three-reactant thermal ALD of molybdenum on the Mo(110) facet, with a Mo(C6H6)2 dose, then an O2 dose, then a CH3OH dose (doses: 10 Pa for 2 s then 100 Pa for 10 s then 100 Pa for 10 s, with 5 s purges) was studied in a mean-field microkinetic model on RPBE//rev-vdW-DF2 (worse than guessing on published processes) (remark: this model missed its lab check; the model has no sink for the precursor's carbon, so any that stays limits growth; saturation is unsure, as dense layers rebuild the surface; unlimited, CVD-like growth from an endless supply of gas), where its net Mo gain per ALD cycle at a substrate temperature of 100 °C equals 3.6 atoms/nm². Within r2SCAN+rVV10, the reaction C2H3O2* + H2 → AcOH + H* at a full inhibitor layer of acetic acid (bound by AcOH + OH* → C2H3O2* + H2O; 5.6 per nm²) on Cu2O(100) surface bearing 5.6 bridging OH groups per nm², representing the native oxide of copper (lateral cell area: 1.43 nm²) (remark: the reference surface relaxed to a lower form) is found to have a d_TS(H–O) of the bond formed in the reaction of 1.28 Å, a d_TS(H–Cu) of the bond formed in the reaction of 1.53 Å, a H-H separation in the transition state, bond broken in the reaction of 1.00 Å, an O-Cu interatomic distance at the TS geometry (shorter of two bonds broken in the reaction) of 1.86 Å, an oxygen–copper distance in the transition state for the longer of the two such bonds broken in the reaction of 2.29 Å and a lower limit of the transition-state imaginary frequency of 599 cm⁻¹. Within r2SCAN meta-GGA, a Ga atom (bonded to 4 O; 2.73 Å from the defect) at interstitial H (charge +1; as a hydroxyl; nearest metals Zn at 2.3 Å, Ga at 2.4 Å, Ga at 2.7 Å, Zn at 2.8 Å and Zn at 3.2 Å) in amorphous mixed oxide of indium, gallium and zinc in the atomic proportions 1:1:4 (remark: not checked against measurements; a learned potential made the glass; includes a lasting rearrangement of the glass; without the cell's charged background, about 0.2 eV higher per unit of positive charge; with the core hole its sign may differ) is found to have an initial-state contribution to the Ga 1s binding energy shift from the average over Ga atoms in the defect-free film of 0.16 eV and a Ga 1s binding energy shift without final-state effects, relative to the same atom in the absence of the defect of -0.18 eV. Within HSE06 on r2SCAN geometries, substitutional Sb on the N site at the (111) intrinsic stacking fault in gallium nitride (space group F-43m) (defect charge of 0) (remark: not checked against measurements) is found to have a segregation energy at the site closest to the fault plane (negative = bound) of 0.155 eV and a segregation energy at the lowest-energy site near the fault (negative = bound) of -0.029 eV. Within ωB97M-V with measured sublimation enthalpies, the reaction Ir(Me-amd)(CO)2(g) + 1/2 H2O2(g) → Ir(s) + CH3NC(CH3)NCH2(g) + 2 CO(g) + H2O(g) (Me-amd: N,N'-dimethylacetamidinate) (remark: this method missed its lab check) is found to have a reaction enthalpy at 298 K of -0.09 eV. scission of surface-bound RuCl2(CO)2 into surface-bound RuCl2(CO) and CO on Ru(0001) predosed with I to 4.9 atoms/nm² (simulation cell of 1.02 nm² in the surface plane) was studied in r2SCAN+rVV10//rev-vdW-DF2 (remark: the same calculation in rev-vdW-DF2 missed its lab check on clean surfaces' barriers; the barrier may be too low, as DFT didn't follow the whole path; it binds differently on the clean surface), where its coverage-induced shift of the transition-state energy from its clean-surface value, both relative to the gas phase equals 2.63 eV. MoF6 adsorbed on the amorphous InGaZnO4 surface carrying 6.9 OH per square nanometre (adsorbed as the whole molecule, 0.86 per square nanometre) was studied in r2SCAN+rVV10 (remark: one small patch, and a learned potential made the glass; the surface is metastable, as it has a lower form; at best metastable, as a reacted form is lower in r2SCAN+rVV10; a bond of the surface opens), where its surface deformation energy equals 4.27 eV, its E(adsorbate in adsorbed geometry) − E(relaxed free adsorbate) equals 4.04 eV, its ΔE_int of the deformed adsorbate and slab equals -10.65 eV and its dispersion component of the adsorption energy from the nonlocal correlation functional equals -0.40 eV. Within r2SCAN+rVV10, Rh grown pseudomorphically on Ag(100) is found to have an ε_∥ vs. own fcc (100) (+ tensile, − compressive) of 7.6 % and a pseudomorphic biaxial strain against a bcc (100) layer at unchanged atomic volume (positive if stretched) of -4.1 %. Pnma Rh2Si(010) with one adsorbed C atom per cell (slab supercell with a 80 Å² surface area per side) was studied in PBEsol + Boltzmann transport (remark: the same calculation in r2SCAN missed its lab check on pure metals; a wider cell would probably scatter more), where its 1 - p (0 for a specular surface) equals 0.607, its Δρ·d per surface, thick-film limit, averaged over current directions equals 13.80 μΩ cm nm, its one surface's contribution to (ρ − ρ_0)d in a thick film with current along [100] equals 18.43 μΩ cm nm, its one surface's contribution to (ρ − ρ_0)d in a thick film with current along [001] equals 9.17 μΩ cm nm, its diffuse scattering cross section per defect equals 13.9 Å² and its added resistivity × thickness versus the clean surface, scaled to one defect per nm² equals 3.16 μΩ cm nm. Within a collision-limit estimate on PBE0-D3(BJ), the gas-phase reaction [Hf(SH)4]2 → 2 Hf(SH)4 (remark: not checked against measurements) is found to have a maximum possible log10 k∞ at 200 °C, k∞ in s⁻¹ of 4.9, a maximum possible log10 k∞ at 300 °C, k∞ in s⁻¹ of 7.7 and a maximum possible log10 k∞ at 400 °C, k∞ in s⁻¹ of 9.6. Re2Hf (space group P6_3/mmc) (cell and coordinates from the r²SCAN meta-GGA) was studied in r2SCAN + spin-orbit coupling + Boltzmann transport with a constant mean free path (remark: the same calculation in r2SCAN missed its lab check), where its ordinary R_H (B ∥ a, B → 0, 295 K) equals -1.18 ×10⁻¹⁰ m³/C, its weak-field ordinary Hall constant at 295 K for a c-axis field (positive if hole-like) equals 2.13 ×10⁻¹⁰ m³/C and its direction-averaged ordinary low-field Hall coefficient R_H at 295 K (negative for electrons) equals -0.081 ×10⁻¹⁰ m³/C. Within PBE0-D3(BJ)//ωB97X-D3(BJ), the gas-phase dissociative ionization e⁻ + WEtF5 → WEtF4 + F⁺ + 2 e⁻ (remark: not checked against measurements) is found to have a thermochemical threshold E_th(0 K) of 21.62 eV.